Calculated properties

According to r²SCAN, a-Ta$_{0.4}$Si$_{0.39}$Y$_{0.12}$Ti$_{0.09}$O$_{2.14}$ (remark: a learned potential made the glass) has a calculated band gap including tail states of 3.359 eV.
According to HSE, a-Si$_{0.93}$Mg$_{0.07}$O$_{1.93}$ (remark: a learned potential made the glass) has a calculated band gap including tail states of 6.028 eV.
According to HSE, a-Si$_{0.76}$Y$_{0.24}$O$_{1.88}$ (remark: a learned potential made the glass) has a calculated band gap including tail states of 5.778 eV.
According to HSE, a-Si$_{0.65}$Al$_{0.27}$Y$_{0.08}$O$_{1.825}$ (remark: a learned potential made the glass) has a calculated band gap including tail states of 5.870 eV.
According to r²SCAN, a-SiMgO$_{x}$N$_{y}$ (Si:Mg = 79:21, O:N = 80:20) (remark: a learned potential made the glass) has a calculated band gap including tail states of 3.634 eV.
According to HSE, amorphous Si46Al44Ti10 oxynitride with 21% N (remark: a learned potential made the glass) has a calculated band gap including tail states of 3.491 eV.
According to HSE, amorphous Si88Y12 oxynitride with 14% N (remark: a learned potential made the glass) has a calculated band gap including tail states of 4.454 eV.
At the r²SCAN level, non-crystalline Al₂₄.₄Ta₉Si₂.₅O₆₄.₁ (remark: a learned potential made the glass) shows a calculated band gap including tail states of 4.068 eV.
According to HSE, a-Si$_{0.83}$Al$_{0.17}$O$_{1.915}$ (remark: a learned potential made the glass) has a calculated band gap including tail states of 6.050 eV.
According to HSE, a-Si$_{0.45}$Y$_{0.39}$Al$_{0.08}$Sc$_{0.08}$O$_{1.725}$ (remark: a learned potential made the glass) has a calculated band gap including tail states of 5.761 eV.
According to HSE, a-Si$_{0.49}$Al$_{0.27}$Sc$_{0.15}$Ti$_{0.09}$O$_{1.79}$ (remark: a learned potential made the glass) has a calculated band gap including tail states of 4.653 eV.
At the r²SCAN level, amorphous Si73Ta14Al13 oxynitride with 27% N (remark: a learned potential made the glass) shows a calculated band gap including tail states of 2.691 eV.
According to HSE, a-O$_{0.6}$In$_{0.4}$ (remark: a learned potential made the glass) has a calculated band gap including tail states of 2.12 eV.
At the HSE level, a-Si-La-Y-O (cation ratio Si:La:Y = 76:15:9) (remark: a learned potential made the glass) shows a calculated band gap including tail states of 5.875 eV.
At the r²SCAN level, amorphous Sr52Si36Y12 oxide (remark: a learned potential made the glass) shows a calculated band gap including tail states of 4.002 eV.
According to HSE, a-Si$_{0.45}$Mg$_{0.44}$Ta$_{0.06}$La$_{0.05}$O$_{1.565}$ (remark: a learned potential made the glass) has a calculated band gap including tail states of 5.387 eV.
According to HSE, a-AlSiO$_{x}$N$_{y}$ (Al:Si = 65:35, O:N = 66:34) (remark: a learned potential made the glass) has a calculated band gap including tail states of 4.308 eV.
At the HSE level, a-SiAlTiO$_{x}$N$_{y}$ (Si:Al:Ti = 61:30:9, O:N = 93:7) (remark: a learned potential made the glass) shows a calculated band gap including tail states of 3.604 eV.
At the HSE level, a-Si$_{0.64}$Mg$_{0.24}$Al$_{0.12}$O$_{1.7}$ (remark: a learned potential made the glass) shows a calculated band gap including tail states of 5.563 eV.
At the HSE level, amorphous Si56Ta29Sc15 oxide (remark: a learned potential made the glass) shows a calculated band gap including tail states of 5.128 eV.
At the r²SCAN level, amorphous Al43Y27Si16Ta14 oxide (remark: a learned potential made the glass) shows a calculated band gap including tail states of 4.205 eV.
At the r²SCAN level, a-Sr$_{0.45}$Si$_{0.39}$Al$_{0.16}$O$_{1.47}$ (remark: a learned potential made the glass) shows a calculated band gap including tail states of 4.300 eV.
At the HSE level, a-Al$_{0.51}$Sr$_{0.29}$Si$_{0.2}$O$_{1.455}$ (remark: a learned potential made the glass) shows a calculated band gap including tail states of 4.970 eV.
According to HSE, amorphous Si82Ta13Mg5 oxynitride with 39% N (remark: a learned potential made the glass) has a calculated band gap including tail states of 3.677 eV.
At the r²SCAN level, a-SiLaAlO$_{x}$N$_{y}$ (Si:La:Al = 56:27:17, O:N = 70:30) (remark: a learned potential made the glass) shows a calculated band gap including tail states of 3.549 eV.
According to r²SCAN, a-Al$_{0.54}$Mg$_{0.28}$Ti$_{0.1}$Si$_{0.08}$O$_{1.45}$ (remark: a learned potential made the glass) has a calculated band gap including tail states of 3.662 eV.
According to HSE, a-Si$_{0.92}$Mg$_{0.08}$O$_{1.92}$ (remark: a learned potential made the glass) has a calculated band gap including tail states of 5.850 eV.
According to r²SCAN, a-Al$_{0.72}$Sr$_{0.16}$Si$_{0.12}$O$_{1.48}$ (remark: a learned potential made the glass) has a calculated band gap including tail states of 4.167 eV.
At the HSE level, a-Si$_{0.42}$Sr$_{0.34}$Al$_{0.24}$O$_{1.54}$ (remark: a learned potential made the glass) shows a calculated band gap including tail states of 5.257 eV.
According to HSE, a-Si$_{0.7}$Y$_{0.25}$Sr$_{0.05}$O$_{1.825}$ (remark: a learned potential made the glass) has a calculated band gap including tail states of 5.949 eV.
At the r²SCAN level, amorphous Si83La17 oxynitride with 20% N (remark: a learned potential made the glass) shows a calculated band gap including tail states of 3.297 eV.